formula, space group, method, bulk modulus B0 [GPa]
Mg2CdZnO4, P4mm, PW91, 137
MoCoCu₂, Amm2, SevenNet-0 (machine-learned potential), 182